With HSE, we obtain for a neutral As-on-Br antisite in KSn2AsBr2 (space group P-6m2, no. 187) (24-atom supercell) (remark: doubtful: the k-points may have missed a band edge, or a crossing of bands) a calculated gap between the highest occupied and lowest unoccupied levels of 0.078 eV.
Calculations on Ga$_{8}$Te$_{2}$Se$_{3}$S$_{3}$ (space group P3m1) with PBE+D3(BJ) yield a calculated gap between the highest occupied and lowest unoccupied levels of 0.167 eV.
Calculations on Sc$_{9}$Al$_{6}$C$_{2}$N$_{13}$ (space group Cm) (far configuration) with mBJ yield a calculated gap between the highest occupied and lowest unoccupied levels of 0.178 eV.
With r2SCAN+rVV10, we obtain for a neutral B-on-P antisite in AlBNP (space group P-6m2) (48-atom cell) a calculated gap between the highest occupied and lowest unoccupied levels of 0.000 eV.
Calculations on B on the C site (BC) (site 4 of 7) in SnSi$_{6}$C$_{7}$ (space group R3m) (14.3% B substitution) with GGA-PBE yield a calculated gap between the highest occupied and lowest unoccupied levels of 0.000 eV.
Calculations on TlCuZrN$_{2}$ (space group P$\bar{4}$m2) with HSEsol yield a calculated gap between the highest occupied and lowest unoccupied levels of 0.139 eV.
With r2SCAN+D3(BJ), we obtain for Bi on the Sn site (BiSn) (site 2 of 2) in TiSn$_{2}$S$_{3}$Se$_{3}$ (space group P3m1) (1 of 8 replaced) (remark: doubtful: the moment doesn't fit the electron count, so bands are partly filled on this k-mesh) a calculated gap between the highest occupied and lowest unoccupied levels of 0.000 eV.
Calculations on C on the N site (CN) (site 1 of 6) in InGa$_{5}$N$_{6}$ (space group Cm) (1 of 18 replaced) with HSE06@PBE yield a calculated gap between the highest occupied and lowest unoccupied levels of 0.697 eV, a net μ$_{spin}$ per cell of 0.998 Bohr magnetons and a largest atomic spin magnetic moment of 0.164 Bohr magnetons.
With r²SCAN, we obtain for a neutral Bi vacancy (VBi) (site 3 of 3) in Ca$_{2}$Mg$_{4}$AsBi$_{3}$ (space group P3m1) (30-site supercell) a calculated gap between the highest occupied and lowest unoccupied levels of 0.000 eV.
With GGA-PBE, we obtain for C substituting for P in In6P3SbAs2 (space group P31m) (1 in 9) a calculated gap between the highest occupied and lowest unoccupied levels of 0.000 eV.
With GGA-PBEsol, we obtain for a neutral Ge vacancy (VGe) (site 5 of 9) in Ge$_{9}$Si (space group R3m) (40-site supercell) a calculated gap between the highest occupied and lowest unoccupied levels of 0.000 eV.
Calculations on P on the Te site (PTe) (next to 3 W) in WMoS$_{2}$Te$_{2}$ (space group P3m1) (1 of 8 replaced) with PBE+D3(BJ) yield a calculated gap between the highest occupied and lowest unoccupied levels of 0.000 eV.
With GGA-PBEsol, we obtain for P on the As site (PAs) in tantalum arsenide (TaAs) (space group I4$_{1}$md) (1 of 18 replaced) a calculated gap between the highest occupied and lowest unoccupied levels of 0.000 eV.
With rev-vdW-DF2, we obtain for Cu on the Hg site (CuHg) (next to 2 Se and 2 Te) in Hg$_{4}$SSe$_{2}$Te (space group Amm2) (12.5% Cu substitution) a calculated gap between the highest occupied and lowest unoccupied levels of 0.000 eV.
With r2SCAN+rVV10, we obtain for a neutral Se-on-Sb antisite (SeSb) (site 3 of 3) in GeBiSb$_{3}$Se$_{7}$ (space group P3m1) (36-site supercell) (remark: doubtful: the moment doesn't fit the electron count, so bands are partly filled on this k-mesh) a calculated gap between the highest occupied and lowest unoccupied levels of 0.000 eV.
With GGA-PBEsol, we obtain for a neutral Ge-on-Si antisite (GeSi) (next to 4 Si) in GeSi$_{3}$ (space group Amm2) (32-atom simulation cell, +0.75% equibiaxial strain parallel to (11$\bar{2}$0)) a calculated gap between the highest occupied and lowest unoccupied levels of 0.140 eV.
With GGA-PBEsol, we obtain for a neutral P vacancy (site 4 of 5) in InGa4P5 (space group Cm) (30-atom cell) a calculated gap between the highest occupied and lowest unoccupied levels of 0.000 eV.
Calculations on W on the Nb site (WNb) in MnNbO$_{4}$ (space group Cmmm) (1 of 6 replaced) with GGA-PBE yield a calculated gap between the highest occupied and lowest unoccupied levels of 0.000 eV.
Calculations on Cl on the Se site (ClSe) (site 1 of 4) in ZrHf$_{3}$Se$_{8}$ (space group P$\bar{4}$m2) (12.5% Cl substitution) with GGA-PBEsol yield a calculated gap between the highest occupied and lowest unoccupied levels of 0.000 eV.
Calculations on a neutral Ge-on-Si antisite in Sn3SiGe4 (space group P3m1) (32-atom cell) with PBE+D3(BJ) yield a calculated gap between the highest occupied and lowest unoccupied levels of 0.000 eV.
Calculations on zinc-blende GaAs (space group F-43m) with GGA-PBE yield a calculated gap between the highest occupied and lowest unoccupied levels of 0.159 eV.
With GGA-PBE, we obtain for As substituting for P in MgCdPI (space group P3m1) (under -1% of biaxial strain in the (0001) plane (on the ordered crystal's own axes), 1 in 9) a calculated gap between the highest occupied and lowest unoccupied levels of 0.360 eV.
Calculations on Ge substituting for Ga in zinc-blende GaSb (space group F-43m) (6.25% Ge) with GGA-PBEsol yield a calculated gap between the highest occupied and lowest unoccupied levels of 0.000 eV.
With revTPSS, we obtain for Sb on the Pb site (SbPb) (site 3 of 4) in Pb$_{4}$SnS$_{4}$Se (space group R3m) (25% Sb substitution) a calculated gap between the highest occupied and lowest unoccupied levels of 0.000 eV.
Calculations on B20 cobalt monosilicide with HSE yield a calculated gap between the highest occupied and lowest unoccupied levels of 0.000 eV.
Calculations on Al2NP (space group P3m1) (under -2% of biaxial strain in the (0001) plane (on the ordered crystal's own axes)) with PBE+D3 yield a calculated gap between the highest occupied and lowest unoccupied levels of 0.000 eV.
With GGA-PBEsol, we obtain for a neutral Sn vacancy in SnGeO4 (space group Cmmm) (24-atom cell) a calculated gap between the highest occupied and lowest unoccupied levels of 0.000 eV.
Calculations on a neutral Al-on-As antisite (AlAs) (site 5 of 5) in In$_{5}$AlPAs$_{5}$ (space group P1) (24-site supercell) with PBEsol+D3 yield a calculated gap between the highest occupied and lowest unoccupied levels of 0.000 eV.
With LDA, we obtain for a neutral S vacancy (VS) (site 5 of 5) in Mo$_{4}$S$_{5}$Se$_{3}$ (space group P3m1) (36-site supercell) a calculated gap between the highest occupied and lowest unoccupied levels of 0.000 eV.
Calculations on a neutral missing tungsten atom (V_W) in Cl2 Mo1 P2 W1 (space group P3m1, trigonal) (24-atom supercell) with GGA-PBE yield a calculated gap between the highest occupied and lowest unoccupied levels of 0.180 eV.
With HSE03, we obtain for a neutral vacant Cd site (Va_Cd) in a sheet of ordered Mg0.5Cd0.5Cl2 (24-atom supercell) a calculated gap between the highest occupied and lowest unoccupied levels of 2.822 eV.
With mBJ, we obtain for O on the N site (ON) in LiCa$_{3}$MgB$_{3}$N$_{6}$ (space group R$\bar{3}$m) (1 of 12 replaced) a calculated gap between the highest occupied and lowest unoccupied levels of 1.600 eV.